At the DFT-HSE06 level, interstitial Li in Ga3AlP4 (space group P-43m) (an ordered alloy, with the pure elements as reservoirs) (remark: a lower state may be missing; not checked against measurements) shows a midgap formation energy of -0.27 eV, a most stable charge state with the Fermi level at midgap of 1 e and a defect formation energy at the valence band maximum (q = +1) of -1.41 eV.
According to RPBE//r²SCAN+rVV10, the reaction Ta(NtBu)(NEt2)3 → Ta(NtBu)(NEt2)2* + NEt2* (dissociative adsorption) on bare α-Al2O3(0001) (1.37 nm² surface cell) (remark: r2SCAN+rVV10 missed its lab check on barriers) has a transition-state energy above the adsorbed reactants of 0.60 eV, a transition state energy E_TS referenced to the non-interacting reactants of 0.29 eV and a reverse activation barrier E_a,r of -0.01 eV.
At the r²SCAN+rVV10 level, ZrN(100) slab, initially bare, with S surface coverage of 2.4 atoms per square nanometre (surface unit cell of 0.84 nm²) (remark: from a provisional projection) shows a mean ICOHP of the intact Zr–N back bonds before modification, for surface Zr bonded to 1 S of the added atoms of -3.69 eV and an ICOHP_avg,after of retained Zr–N back bonds for surface Zr coordinated by 1 added S of -3.08 eV.
At the r²SCAN ΔSCF on r²SCAN+rVV10 geometries level, an F atom (in C2F3O2; bonded to C, and to Y of the surface) of the adsorbed product of the step OH* + CF3COOH → O2CCF3* + H2O on hydroxylated bixbyite Y₂O₃(111) substrate with 3.1 × 10¹⁴ bridging OH groups/cm² (coverage 0.52 × 10¹⁴ cm⁻²) (remark: not checked against measurements; the product may have lower forms) shows a F 1s binding energy minus that of F bonded to C in gaseous CF₃COOH of -1.59 eV, a F 1s CLS in the initial-state approximation, relative to F bonded to C in isolated CF₃COOH molecules of -0.08 eV and a final-state relaxation contribution to the F 1s chemical shift from fluorine bonded to carbon in the free CF₃COOH molecule of -1.51 eV.
According to r²SCAN molecular dynamics, the recoil ejection of H from the surface of H-Ge(100)(2×1) with one Ge-H bond on each dimer atom (outermost H coordinated to 1 Ge of the surface, one run after a 3.311 eV kick straight out along the normal, lateral cell area 1.28 nm², 0 K) has an instantaneous restoring force experienced by H at time 2.26 fs of 2.62 eV/Å, an instantaneous restoring force experienced by H at time 5.24 fs of 2.13 eV/Å, an instantaneous restoring force experienced by H at time 9.65 fs of 0.70 eV/Å and an instantaneous restoring force experienced by H at time 15.81 fs of 0.29 eV/Å.
According to LAK with a full core hole on r²SCAN geometries, an O atom (neighbours Ga at 1.82 Å (which has 3 O), Ga at 1.84 Å (4 O); 2.78 Å from the defect) at an O vacancy (charge 0; the missing O was bonded to 1 In and 2 Ga; nearest metals Ga at 1.6 Å, Ga at 1.7 Å, In at 2.0 Å, Ga at 3.0 Å and Ga at 3.3 Å) in amorphous InGaZnO_x (In/Ga/Zn molar ratio 1/4/1) (broadening of 1 eV, energy axis shifted so the ZnO peak matches experiment) (remark: such values missed their lab check; a learned potential made the glass) has a location of the 5th of 5 maxima in the O K-edge absorption cross-section of 545.7 eV.
According to G0W0@ωB97X-D3(BJ)//ωB97X-D3(BJ), gaseous InCl(OtBu) (name: (tert-butoxo)chloroindium) (remark: not checked against measurements) has an IE of occupied level 1, numbered from the top with degenerate levels merged of 8.5 eV, an IE of occupied level 2, numbered from the top with degenerate levels merged of 10.0 eV, an IE of occupied level 3, numbered from the top with degenerate levels merged of 10.1 eV, an IE of occupied level 4, numbered from the top with degenerate levels merged of 10.9 eV, an IE of occupied level 5, numbered from the top with degenerate levels merged of 11.2 eV and an IE of occupied level 6, numbered from the top with degenerate levels merged of 12.3 eV.
At the r²SCAN+rVV10 level, the band of the bend of OH bonded to Si (mixed with the Si-O stretch of OH bonded to Si; motion of the slab's own bonds; 2 modes per cell) at the reacting site before the step O-H* + SiMe3(OEt) → O-SiMe2(OEt)* + CH4 on α-cristobalite SiO₂(101) surface with 4.9 single silanol groups per nm² (1.6 nm² supercell) (remark: such values missed their lab check in r2SCAN+rVV10) shows an intensity-weighted harmonic frequency ΣI_iω_i/ΣI_i of 982 cm⁻¹.
At the DFT-r2SCAN level, Al on Ge's site next to As on Ge's site in rutile GeO2 (space group P42/mnm) (charge 0, atom: As with 6 O at 1.80 to 1.87 Å, part of the defect) shows a net Bader charge on As in the ground state of 2.79 e.
At the DD-PBE0 on HSE06 geometries level, Y on Hf's site next to Y on Hf's site in monoclinic HfO2 (space group P21/c) (charge -1, spin 1/2, about C1 symmetry) (remark: a lower, rearranged state exists) shows a total spin-up minus spin-down population of the Hf atoms of -0.02 electrons, a total spin-up minus spin-down population of the O atoms of 1.03 electrons and a total spin-up minus spin-down population of the Y atoms of -0.01 electrons.
According to rev-vdW-DF2, the elementary step MoO₂Br₂* → MoOBr₂* + O* on Br-covered Mo(321) with 6.3 preadsorbed Br atoms per nm² (1.11 nm² surface supercell) (remark: this method missed its lab check on clean surfaces' barriers; the layer rearranges into a higher form than its reference, and a lower one may exist) has a reaction barrier measured from the adsorbed reactant of 0.48 eV, an energy of the activated complex relative to the reactant in the gas phase of -3.09 eV and a transition-state destabilization relative to the clean surface, both energies referenced to the gas (positive = less stable) of 3.16 eV.
According to DFT-HSE06, a Ru-for-Sb substitution (RuSb) in antimonselite (Sb₂Se₃) (4c site, 5-fold coordinated by selenium, average site–Se distance 2.84 Å) (remark: this charge state isn't settled) has a r_min(Ru–Se), charge state q = -1 of 2.38 Å, an off-center distance of the Ru dopant, charge state -1 of 0.26 Å, a r_min(Ru–Se), charge state q = -2 of 2.44 Å and an off-center distance of the Ru dopant, charge state -2 of 0.38 Å.